Formula  Symmetry  Case  Functional  DOS near E$_F$ (about ±0.4 eV) [states/eV per atom]
AgBaMg  Pnma  indium dopant on a magnesium site, site fraction 1/8  DFT (PBEsol)  0.666
AlPt$_3$  P4/mbm  beryllium dopant on a platinum site (site 3 of 3), site fraction 1/24  DFT (LDA)  0.498
Ru2PtGa3  P4/mmm  neutral Ga vacancy (next to 6 Ga, 4 Pt and 4 Ru), 24-atom cell  HISS  0.325
BaLa3In2  Pmc21  Pb substituting for In (10-fold site), 1 in 8  DFT (r2SCAN)  0.973